DFT results

Within rev-vdW-DF2 on r2SCAN+rVV10 geometries, one W atom on free-standing pristine graphene, at 2% biaxial tension (remark: the same calculation in r2SCAN+rVV10 missed its lab check) is found to have a binding strength at the deepest site, measured from the isolated atom (positive if bound) of 0.81 eV and a transition-state energy for penetration relative to the free atom of 3.68 eV. Within optB88-vdW//rev-vdW-DF2, the loss of one H atom from adsorbed SiHCl to the Rh(211) surface, leaving SiCl* and H* (remark: the same calculation in rev-vdW-DF2 missed its lab check) is found to have an intrinsic activation energy of the surface step, from the adsorbed reactant of 0.11 eV. Within r2SCAN+rVV10, the reaction SiCl2(g) → SiCl2* (addition to dangling bonds; the Si atom bridges the two sites) at the two atoms of the upper terrace's last dimer (bare Si and bare Si) on Si(001)-(2×1):H surface with SB steps of the rebonded type, bare only at the reaction site (4.73 nm² cell) is found to have a product Si-Si bond distance (shorter of the two bonds formed) of 2.31 Å and a d_Si–Si in the final state (FS), longer of two bonds formed of 2.31 Å. An interstitial Au atom in corundum (alumina) (charge +1, atom: Al with 6 O at 1.80 to 1.94 Å and 2 Al at 2.31 to 2.32 Å, part of the defect) was studied in r2SCAN, where its ground-state Bader charge of Al equals 2.48 e and its Δq_Bader(Al) relative to the pristine bulk equals -0.03 e. a single Mo adatom on two layers of pseudomorphic W on Ta(110) was studied in transition-state theory on RPBE with r2SCAN+rVV10's prefactor (remark: not checked against measurements; the added element's arrangement is assumed), where its single-path hopping rate in the most favourable direction at 25 °C equals 0.036 s⁻¹, its single-path hopping rate in the most favourable direction at 100 °C equals 20 s⁻¹, its single-path hopping rate in the most favourable direction at 250 °C equals 28000 s⁻¹ and its single-path hopping rate in the most favourable direction at 400 °C equals 1.5e+06 s⁻¹. Within RPBE//rev-vdW-DF2, CH3CO* → CH2CO* + H* on Ir(111) precovered with 7.8 CO/nm² (1.03 nm² cell) (remark: the layer rearranges into a higher form than its reference, and a lower one may exist) is found to have an intrinsic activation energy of the surface step, from the adsorbed reactant of 1.57 eV, an activation barrier for the back reaction starting from separately adsorbed products of 0.76 eV and a transition-state energy relative to that on the clean surface, both referenced to the gas phase of 1.31 eV. Within r2SCAN+rVV10, a shorted capacitor of polar (Pca21) ZrO2 (001) between N-ended MoN(0001) electrodes (8 cation planes thick, NiAs-type MoN strained to fit the film, abrupt single-domain model, polarization counted from cubic fluorite, planes counted from the interface that the polarization points away from) (remark: not checked against measurements; the electrode is strained by up to 7.6%; an electrode reconstructed) is found to have a local density of states at the Fermi energy in cation plane 1 of 0.016 per eV per cation, a local density of states at the Fermi energy in cation plane 2 of 0.00080 per eV per cation, a local density of states at the Fermi energy in cation plane 3 of 4.9e-05 per eV per cation, a local density of states at the Fermi energy in cation plane 4 of 3.6e-06 per eV per cation, a local density of states at the Fermi energy in cation plane 5 of 1.1e-05 per eV per cation and a local density of states at the Fermi energy in cation plane 6 of 0.00016 per eV per cation. an interstitial Li atom in hydrogenated amorphous carbon (a-C:H) containing 36 at.% H (Fermi level at mid-gap) was studied in DD-PBE0 on r2SCAN geometries (remark: not checked against measurements; the glass is a bond-switching model; no lower charge was tried), where its q of the most stable charge state equals 1 e. Within LAK on r2SCAN geometries, an O atom (bonded to 4 In at 2.18 to 2.30 Å) in amorphous In-Zn oxide (In:Zn = 2:1) (defect-free, quenched sample 1) (remark: such values missed their lab check; a learned potential made the glass) is found to have an electric quadrupole coupling constant C_Q of the O-17 nucleus of -1.71 MHz. A C vacancy in 4H-silicon carbide (on the quasi-cubic site of C, net spin 0 μB at charge 0 and 1 μB at charge -1) was studied in HISS (remark: one charge is never the lowest (negative U)), where its mass-weighted displacement ΔQ between charge states 0 and -1 equals 2.25 amu^½ Å and its max. atomic displacement, 0/-1 equals 0.23 Å. Within r2SCAN with HSE06 band edges, interstitial H in rhombohedral LaAlO3 (space group R-3c) (remark: r2SCAN misplaces the host's 4f levels; a lower state may be missing; a charge may not be stable; the host's gap may be too narrow) is found to have an E(+/-) - E_VBM of 4.21 eV and an E_CBM - E(+/-) of 1.11 eV. orthorhombic BaRhIn2 (space group No. 63) (r2SCAN structure, axes a < c < b) was studied in r2SCAN, where its ρλ along the a axis at constant λ equals 16.0 ×10⁻¹⁶ Ω m², its resistivity–mean free path product for transport along b, constant-λ approximation equals 31.5 ×10⁻¹⁶ Ω m², its ρλ along the c axis at constant λ equals 18.7 ×10⁻¹⁶ Ω m² and its ρλ (constant λ, from direction-averaged σ) equals 20.3 ×10⁻¹⁶ Ω m². Within RPBE//rev-vdW-DF2, the reaction CuCl* + H* → Cu* + HCl* on Al-terminated θ-CuAl2(001) (remark: a lower minimum lies just before the saddle) is found to have an activation energy Ea (reference: reactants adsorbed separately) of 1.41 eV. The 102 O atoms in amorphous In-Ga-Zn-O (In:Ga:Zn = 1:4:1) (defect-free, quenched sample 1) was studied in LAK on r2SCAN geometries (remark: such values missed their lab check; a learned potential made the glass), where its site-averaged absolute value of C_Q for ¹⁷O (all O sites) equals 4.23 MHz, its average absolute nuclear quadrupole coupling constant (C_Q) of ¹⁷O for the 79 sites with 3-fold metal coordination equals 4.69 MHz and its average absolute nuclear quadrupole coupling constant (C_Q) of ¹⁷O for the 23 sites with 4-fold metal coordination equals 2.64 MHz. Within harmonic transition-state theory on r2SCAN+rVV10//rev-vdW-DF2, the reaction Ti(NH3)Cp2* → TiCp2* + NH3* on N/Ti-terminated TiN(100) (remark: the same calculation in rev-vdW-DF2 missed its lab check on barriers; the barrier may be far too high, as the path may not begin at the reactant's lowest pose) is found to have a log10(kf/s⁻¹) at 200 °C of 5.9, a log10(kf/s⁻¹) at 300 °C of 7.3, a log10(kf/s⁻¹) at 400 °C of 8.3 and a lg(k_rev/s⁻¹) at 300 °C, site-normalised, unit coverages of 6.4. ZrCp(NMe2)3 adsorbed on bare α-quartz SiO2(0001), closed by siloxane bridges (coverage 0.70 per nm², intact) was studied in RPBE-D3//r2SCAN+rVV10 (remark: not checked against measurements), where its adsorption energy, defined as E(adsorbate/surface) − E(surface) − E(free adsorbate) equals -0.70 eV.